Simulation summary

ZnCa2SeO6 in No. 146 (lattice fixed to that of Ca2ZnWO6) was studied in DFT-PBEsol, where its computed energy band gap equals 1.15 eV.
CoLa2O4 in No. 64 (collinear AFM, moments changing sign from one (001) plane to the next) was studied in DFT-r2SCAN, where its computed energy band gap equals 0.81 eV.
Within HSEsol, CoTaSc2 in No. 44 ((010) biaxial strain, ε_∥ = +2%, ε_⊥ = 0) is found to have a computed energy band gap of 0.00 eV.
Al3NiRhPt in No. 99 (uniaxial strain ε = +1.2% along [110]) was studied in BLYP, where its computed energy band gap equals 0.00 eV.
Within PBEsol+U, NbPbSrNaO6 in No. 216 is found to have a computed energy band gap of 1.72 eV.
Mn2CrSiS6 in R3 (on the lattice of Mn2CrGeS6) was studied in DFT-HSE06, where its computed energy band gap equals 0.00 eV.
Ir5CoSi3 in No. 119 was studied in HSE12s, where its computed energy band gap equals 0.00 eV.
Sn3Ge3STe5 in No. 8 was studied in M05-2X (remark: doubtful), where its computed energy band gap equals 2.10 eV.
YAgF4 in No. 123 was studied in TASK, where its computed energy band gap equals 4.61 eV.
Pt2TiS2Se4 in No. 156 (lattice fixed to that of ZrPt2S2Se4) was studied in rev-vdW-DF2, where its computed energy band gap equals 0.00 eV.
AgPtIr2W4 in No. 25 (+0.5% biaxial strain parallel to (001)) was studied in DFT-r2SCAN, where its computed energy band gap equals 0.00 eV.
Ni5Co6Ir in No. 65 was studied in DFT-PBEsol, where its computed energy band gap equals 0.00 eV.
Within PBEsol+DMFT, Ni3IrV4 in No. 166 (at a pressure of 6 GPa) is found to have a computed energy band gap of 0.00 eV.
GaNb4C3 in No. 194 was studied in WC, where its computed energy band gap equals 0.00 eV.
Al2AuAgS4 in No. 17 (lattice fixed to that of AgAuGa2S4) was studied in r2SCAN0, where its computed energy band gap equals 3.27 eV.
TaW3Pt2 in Cmmm was studied in DFT (LDA), where its computed energy band gap equals 0.00 eV.
Within DFT-HSE06, SbBS in No. 166 (lattice fixed to that of SbBSe) is found to have a computed energy band gap of 0.00 eV.
Zr4Ru8SnGe3 in Pm-3m (on the lattice of Ti4Ru8SnGe3) was studied in DFT-HSE06, where its computed energy band gap equals 0.69 eV.
Within DFT-HSE06, WGaBiO6 in No. 149 (remark: doubtful: two programs disagree under PBEsol) is found to have a computed energy band gap of 2.67 eV.
Mg2Pb3GeSn2S8 in No. 12 (lattice fixed to that of Mg2Pb3GeSn2Se8) was studied in DFT-PBEsol, where its computed energy band gap equals 0.19 eV.
Within DD-RSH-CAM, C4H20B4Cl2N2O6 in No. 2 (uniaxial strain ε = +2.4% along [010]) is found to have a computed energy band gap of 8.28 eV.
Within DFT-HSE06, HfCs2F4Br2 in No. 12 (+3% biaxial strain parallel to (001)) is found to have a computed energy band gap of 6.23 eV.
Within DFT-r2SCAN, SrAu4Sb4 in I4/m (on the lattice of SrAu4Bi4) is found to have a computed energy band gap of 0.00 eV.
AlAgBaF6 in No. 149 (at a pressure of 6 GPa) was studied in AM05, where its computed energy band gap equals 3.21 eV.